DFT results

We ran r2SCANh on WInN<sub>3</sub> (Pmc2<sub>1</sub>) and found that its onset of strong absorption (10 per μm) is 2.498 eV, its reflectance at 589 nm is 35.22 %, its refractive index at 589 nm is 3.908, its extinction coefficient at 589 nm is 0.204, its refractive index at 193 nm is 2.182 and its extinction coefficient at 193 nm is 1.700. When ordered Al<sub>0.875</sub>Ga<sub>0.125</sub>P<sub>0.25</sub>As<sub>0.75</sub> (Pmm2) is calculated with r²SCAN, the volume is 22.2 Å³ per atom. We ran r²SCAN on PbBeS2 (R-3m) (at 1.5 GPa) and found that its density of states within about 0.2 eV of the Fermi level is 0.058 states/eV per atom. We ran HSE06+D3 on C<sub>12</sub>H<sub>12</sub>N<sub>2</sub>S<sub>2</sub> (P-1) (3 GPa) and found that its volume is 8.9 Å³ per atom. When C<sub>12</sub>H<sub>12</sub>N<sub>2</sub>Se<sub>2</sub> (P-1) is calculated with rVV10, the mean electron effective mass is 1.70 electron masses. When AlW<sub>3</sub> (P4/mmm) is calculated with MS2, the calculated band gap is 0.00 eV. We ran MACE-MPA-0 (machine-learned potential) on RuO2 (P42/mnm) (-2% biaxial strain in the (001) plane) and found that its energy relative to the unstrained cell is 6.639 meV/atom and its mean in-plane stress, positive in tension is -5.108 GPa. When C<sub>4</sub>H<sub>8</sub>CuN<sub>2</sub>O<sub>4</sub> (P2<sub>1</sub>/c) (2 GPa) is calculated with HSE06+D3, the net magnetic moment is 0.05 μB per atom. When Sn<sub>2</sub>HfS<sub>2</sub>Te<sub>2</sub>Se<sub>2</sub> (C2/m) (with the lattice vectors of TiSn<sub>2</sub>S<sub>2</sub>Te<sub>2</sub>Se<sub>2</sub>) is calculated with HSE06+D3(BJ), the calculated band gap is 0.00 eV. When C<sub>4</sub>H<sub>12</sub>CuN<sub>2</sub>O<sub>6</sub> (C2/c) is calculated with rVV10, the largest spin moment on one atom is 0.608 μB. When Nb<sub>3</sub>B<sub>2</sub> (P4/mbm) ((001) plane strained biaxially by +2.4%, remaining dimensions unchanged) is calculated with BEEF-vdW, the density of states within about 0.2 eV of the Fermi level is 0.289 states/eV per atom. When CdCoLa<sub>2</sub>Mg (P4/mmm) is calculated with MACE-MPA-0 (machine-learned potential), the elastic constant C44 is 18.11 GPa, the Poisson's ratio (Hill average) is 0.307, the longitudinal speed of sound in a polycrystal is 3.322 km/s, the transverse speed of sound in a polycrystal is 1.752 km/s and the elastic Debye temperature is 191.6 K. We ran PBEsol+SOC on Al<sub>4</sub>IrCeGe<sub>2</sub> (P4/mmm) and found that its calculated band gap is 0.00 eV. When CaGe<sub>4</sub>O<sub>9</sub> (C2) (ε<sub>biax</sub> = -0.5% in the (010) plane) is calculated with HSE, the calculated smallest direct gap is 5.168 eV. When InNbHfC (P-3m1) is calculated with r2SCAN+SOC, the volume is 16.6 Å³ per atom. When NiPt<sub>2</sub>Fe<sub>3</sub> (C2/m) (9 GPa) is calculated with HSE, the density of states within about 0.2 eV of the Fermi level is 0.409 states/eV per atom, the spin polarisation near the Fermi level is -36.84 % and the largest spin moment on one atom is 3.322 μB. When WCo (Pm-3m) is calculated with EAM (force field) (remark: not the ground state), the bulk modulus is 261 GPa. We ran LDA on ScFeBi<sub>2</sub>O<sub>6</sub> (P4/mmm) and found that its net magnetic moment is 0.19 μB per atom. When AgPb2As3 (Cc) is calculated with HSE, the calculated band gap is 0.00 eV. When Co<sub>2</sub>MoTi<sub>3</sub>Si<sub>3</sub> (Amm2) (ε<sub>biax</sub> = +1% in the (001) plane) is calculated with r²SCAN, the longest distance from Co to its first shell of neighbours is 2.393 Å and the strain normal to the (001) plane is -0.697 %. We ran GGA-PBEsol on Fe2InSi (P4/mmm) (spins alternating (110) planes) and found that its volume is 12.5 Å³ per atom. When CdPbSTe (R3m) (ε<sub>biax</sub> = +1.5% in the (0001) plane) is calculated with HSE, the lattice constant a is 4.315 Å, the lattice constant c is 40.89 Å, the density is 7.242 g/cm³, the mean distance to the nearest neighbour is 2.970 Å, the shortest distance from Cd to its first shell of neighbours is 2.843 Å and the longest distance from Cd to its first shell of neighbours is 3.048 Å. When Al<sub>2</sub>Ga<sub>3</sub>N<sub>4</sub>P (R3m) (6 GPa) is calculated with r²SCAN, the change in volume is -3.450 %. We ran GGA-PBEsol on calcium carbide-II (C2/c) and found that its shear modulus (Hill average) is 17.84 GPa, its Young's modulus (Hill average) is 48.27 GPa, its Poisson's ratio (Hill average) is 0.353, its longitudinal speed of sound in a polycrystal is 5.866 km/s and its transverse speed of sound in a polycrystal is 2.795 km/s. We ran r²SCAN on ordered Hg<sub>0.4</sub>Cd<sub>0.6</sub>Se<sub>0.8</sub>Te<sub>0.2</sub> (Imm2) (ε<sub>biax</sub> = +1% in the (100) plane) and found that its longest distance from Cd to its first shell of neighbours is 2.817 Å and its strain normal to the (100) plane is -0.975 %. We ran SCAN+rVV10 on CoScNa<sub>2</sub>O<sub>4</sub> (P2/m) and found that its calculated band gap is 1.91 eV. When TaScBa<sub>2</sub>O<sub>6</sub> (P4/mmm) is calculated with mBJ (remark: doubtful), the mean electron effective mass is 0.58 electron masses. When Si<sub>2</sub>CN<sub>4</sub> (Aea2) (uniaxially strained by -0.5% along [010]) is calculated with DD-RSH-CAM, the calculated smallest direct gap is 7.523 eV. When C<sub>18</sub>H<sub>12</sub>N<sub>4</sub> (P-1) (1.5 GPa) is calculated with AM05, the calculated smallest direct gap is 1.337 eV. We ran HSEsol on Pt<sub>2</sub>HfS<sub>2</sub>Se<sub>4</sub> (P3m1) and found that its calculated band gap is 0.70 eV. When ordered Na<sub>2</sub>Li<sub>2</sub>Hf<sub>0.5</sub>Zr<sub>0.5</sub>O<sub>4</sub> (P-1) is calculated with HSE, the calculated band gap is 5.01 eV. When Rh<sub>2</sub>CoFe<sub>5</sub> (I4/mmm) ((001) plane strained biaxially by -2.25%, remaining dimensions unchanged) is calculated with rMS-RPBEl, the density of states within about 0.2 eV of the Fermi level is 0.496 states/eV per atom, the spin polarisation near the Fermi level is -52.54 % and the largest spin moment on one atom is 2.986 μB.